Calculated properties

Within DFT (r2SCAN), Pca21-phase HfO₂ doped with 6.25% La and 6.25% Sc (cation-site basis) and containing 3.12% compensating O vacancies (O-site basis) (zero external stress, one special quasi-random Hf₂₈La₂Sc₂O₆₂ cell, domain-wall-free switching with interchange of the spacer and polar layers) (remark: the same calculation in r2SCAN+rVV10 missed its lab check; real films switch at far lower fields) is found to have an intrinsic coercive field from the path's steepest slope (forward) of 13.4 MV/cm and an intrinsic coercive field from the path's steepest slope (backward) of 11.2 MV/cm. polar orthorhombic ZrO₂ (space group 29) with cation-site In at 6.25% and compensating O vacancies on 1.56% of the O sublattice (zero external stress, one special quasi-random Zr₃₀In₂O₆₃ cell, domain-wall-free switching with interchange of the spacer and polar layers) was studied in DFT (r2SCAN) (remark: the same calculation in r2SCAN+rVV10 missed its lab check; real films switch at far lower fields), where its intrinsic coercive field from the path's steepest slope (forward) equals 8.0 MV/cm and its intrinsic coercive field from the path's steepest slope (backward) equals 7.2 MV/cm.